First-principles data

RPBE//rev-vdW-DF2 predicts that the reaction Cu(CF3C(O)CC(CF3)O)(cod)* → Cu(cod)* + CF3C(O)CC(CF3)O* on Al-terminated θ-CuAl2(001) (cod: 1,5-cyclooctadiene) has an activation barrier from the adsorbed reactant of 0.06 eV.
r2SCAN+rVV10//rev-vdW-DF2 gives the elementary step MoO2F2* → MoOF2* + O* on CH3-covered Mo(110) with 7.1 preadsorbed CH3 per nm² (periodic surface cell of 1.12 square nanometres) (remark: the same calculation in rev-vdW-DF2 missed its lab check on clean surfaces' barriers) an activation barrier from the adsorbed reactant of 0.92 eV and an energy of the transition state relative to the gas-phase reactant of -2.66 eV.
r2SCAN+rVV10//rev-vdW-DF2 predicts that the reaction Ir(MeCp)(cod)* → Ir(MeCp)* + cod* on Ir(211) precovered with 7.7 O per nm² (1.82 nm² cell, cod: 1,5-cyclooctadiene) (remark: the same calculation in rev-vdW-DF2 missed its lab check on clean surfaces' barriers; an adsorbed state may be short-lived; DFT didn't follow the whole path) has an activation barrier from the adsorbed reactant of 1.12 eV.
optB88-vdW//rev-vdW-DF2 gives the dissociation of adsorbed HCOOH into adsorbed COOH and H on O-precovered Ru(0001) (9.8 O atoms per nm²) (periodic surface cell of 1.02 square nanometres) (remark: the same calculation in rev-vdW-DF2 missed its lab check on clean surfaces' barriers; the barrier may be too high, as the path starts above the reactants' lowest state) an activation barrier from the adsorbed reactant of 1.15 eV, a reverse activation barrier from the separately adsorbed products of 0.86 eV and an energy of the transition state less that on the clean surface, both relative to the gas of 0.70 eV.
optB88-vdW//rev-vdW-DF2 predicts that the reaction RuHCl3* → RuCl3* + H* on Al/Ru-terminated RuAl(110) (remark: the same calculation in rev-vdW-DF2 missed its lab check) has an activation barrier from the adsorbed reactant of 0.46 eV.
optB88-vdW//rev-vdW-DF2 gives the reaction Ni(Me-amd)2* → Ni(CH3NC(CH3)NCH2)(Me-amd)* + H* on Al/Ni-terminated NiAl(110) precovered with 7.3 CH3 per nm² (1.64 nm² cell, Me-amd: N,N'-dimethylacetamidinate) (remark: the same calculation in rev-vdW-DF2 missed its lab check on clean surfaces' barriers; the surface itself rearranges; a bond is so stretched that an adsorbate may be little more than its pieces; the layer rearranges into a higher form than its reference, and a lower one may exist; the barrier may be far too high, as the path may not begin at the reactant's lowest pose) an activation barrier from the adsorbed reactant of 1.64 eV.
r2SCAN+rVV10//rev-vdW-DF2 predicts that the reaction Rh(CH2CHCH2)* → Rh(CH2CHCH)* + H* on Rh(100) (remark: the same calculation in rev-vdW-DF2 missed its lab check) has an activation barrier from the adsorbed reactant of 0.33 eV.
r2SCAN+rVV10//rev-vdW-DF2 gives the reaction Ni(CH3CH(CH2)CH3)Cl* → Ni(CH3C(CH2)CH3)Cl* + H* on Al-terminated Ni2Al3(10-11) (remark: the same calculation in rev-vdW-DF2 missed its lab check; the barrier may be too low, as DFT didn't follow the whole path) an activation barrier from the adsorbed reactant of 0.24 eV.
RPBE//rev-vdW-DF2 predicts that the reaction Hf(NH3)I* → Hf(NH2)(HI)* on Hf/N-terminated HfN(100) (remark: probably too high; only an estimate, as no saddle converged; a reactant or product has no intact minimum) has an activation barrier from the adsorbed reactant of 1.21 eV.
rev-vdW-DF2 predicts that the reaction Si2H6* → 2 SiH3* on Co/Si-terminated CoSi(100) precovered with 3.2 Me-amd per nm² (1.56 nm² cell, Me-amd: N,N'-dimethylacetamidinate) (remark: this method missed its lab check on clean surfaces' barriers; it may split as it lands; the layer has a lower arrangement that the search missed; the saddle has no imaginary mode on a rigid slab) has an activation barrier from the adsorbed reactant of 0.31 eV.
RPBE//rev-vdW-DF2 predicts that the reaction CH3C(CH)OH* → CH3C(CH)O* + H* on Co/Si-terminated CoSi2(110) has an activation barrier from the adsorbed reactant of 0.47 eV.
r2SCAN+rVV10//rev-vdW-DF2 gives the reaction H2O* → OH* + H* on Si-terminated HfSi(210) (axes b < c < a) (remark: the same calculation in rev-vdW-DF2 missed its lab check) an activation barrier from the adsorbed reactant of 0.63 eV and an energy of the transition state relative to the gas-phase reactant of -0.47 eV.
optB88-vdW//rev-vdW-DF2 predicts that CH2CHCH2* dissociation to CH2CHCH* + H* on the (100) face of Ni-terminated δ-Ni2Si, axes chosen so that b < a < c, carrying 11.5 Si per nm² (periodic surface cell of 1.05 square nanometres) (remark: the same calculation in rev-vdW-DF2 missed its lab check on clean surfaces' barriers; the surface itself rearranges; the barrier may be too high, as the path starts above the reactants' lowest state) has an activation barrier from the adsorbed reactant of 1.52 eV.
optB88-vdW//rev-vdW-DF2 predicts that the reaction SiICH3* → CH3* + SiI* on Si-terminated C49-TiSi2(021) (axes a < c < b) (remark: the same calculation in rev-vdW-DF2 missed its lab check) has an activation barrier from the adsorbed reactant of 1.35 eV.
rev-vdW-DF2 gives hydrogen transfer from cyclo[CH2CHCHCHCHCHCHCH]* to the mixed Al–Cu-terminated η2-CuAl(001) surface (axes b < c < a), giving cyclo[CHCHCHCHCHCHCHCH]* + H* (remark: this method missed its lab check) an activation barrier from the adsorbed reactant of 0.90 eV.
r2SCAN+rVV10//rev-vdW-DF2 gives the dissociation of adsorbed SiH3Cl into adsorbed SiH2Cl and H on Ni/Si-terminated NiSi(111) with 7.8 preadsorbed Ni atoms per nm² (periodic surface cell of 1.16 square nanometres) (remark: the same calculation in rev-vdW-DF2 missed its lab check on clean surfaces' barriers; an adsorbed state may be short-lived; it may split as it lands; the saddle is mainly another motion than the bond's breaking) an activation barrier from the adsorbed reactant of 0.00 eV.